Calculated properties

DFT-PBEsol predicts that the (010) surface of Al2B2N3As in Cm (5.3 Å film) has an ionization potential of 5.25 eV. DFT (LDA) gives the (010) surface of CdZn2Se3 in Cc (18.4 Å film) an ionization potential of 5.82 eV. DFT-r2SCAN predicts that the (11-20) surface of In4GaAs5 in R3m (8.5 Å film) has an ionization potential of 5.17 eV. r²SCAN+rVV10 predicts that a two-dimensional structure of Nb2Mo2S3Se5 in Cm, #8 (2-layer slab) (remark: doubtful) has an ionization potential of 5.85 eV. r²SCAN+D3(BJ) predicts that a sheet of In8TeS2Se5 in Pm (2 layers) (remark: doubtful) has an ionization potential of 5.75 eV. DFT-HSE06 predicts that the (100) CdHg2Zn2Te5 surface in C2, #5 (15.0 Å thick film) has an ionization potential of 5.83 eV. mTASK predicts that the (100) KHS surface in Cmcm, #63 (9.3 Å thick film) has an ionization potential of 4.70 eV. r²SCAN+rVV10 predicts that the (11-20) ordered Mg0.5Zn0.5S surface in P3m1, #156 (9.7 Å thick film) has an ionization potential of 6.50 eV.